DFT results

Task: estimate the r2SCAN ΔSCF result for a Ga–vacancy defect pair (Ga_Ge–Va_Ge) in Ge (at the measured lattice, charge -1, atom: Ga with 3 Ge at 2.42 Å, part of the defect) (remark: such values missed their lab check, which had only other elements; the ground state's spin is unsure; one k-point can split like atoms by about 0.3 eV).
Answer: initial-state component of the Ga 2p XPS chemical shift, referenced to gallium substituting for germanium in the -1 charge state 0.60 eV

Task: estimate the PBEsol ΔSCF on HSE06 geometries result for a Ga atom (bonded to 3 N at 1.96 to 2.00 Å; 1.9 Å from the defect's centre; 6.1 Å into the Al0.25Ga0.75N from the interface at the N face (000-1) of GaN) at an N vacancy (charge 0; spin moment 1 μB; 6.1 Å into the Al0.25Ga0.75N from the interface at the Ga face (0001) of GaN) in a stack of pseudomorphic Al0.25Ga0.75N/GaN(0001) (remark: atoms' shifts narrowly missed their lab check; one small model of the interface; the alloy is an ordered stand-in).
Answer: contribution of initial-state effects to the gallium 2p XPS shift compared with the same atom without the defect 0.28 eV and contribution of final-state screening to the gallium 2p XPS shift compared with the same atom without the defect -0.58 eV